Calculated properties

Crystal  Symmetry  System  Functional  Remark  Result
silicon monovacancy near the interface of Si4O5N2 with the (001) face of silicon  -  Δz = 3.3 Å into Si from interface 2, site with coordination 4 (all Si)  HISS  one site in one model; shallow levels aren't counted; includes a wider rearrangement of the stack; the carrier is trapped on other atoms nearby; its rebonding leaves an atom further out short of a bond; a broken-symmetry spin state  stable charge state with the Fermi level at the conduction band minimum of Si 0.00 e
Hf  P63/mmc, No. 194  bound vacancy–boron pair, B coordinated by 6 Hf, vacancy formation energy included, relative to α-rhombohedral boron  r2SCAN+rVV10 on rescaled r2SCAN geometries  not checked against measurements; a site further from the vacancy may bind it more  solution energy without ZPE correction 2.08 eV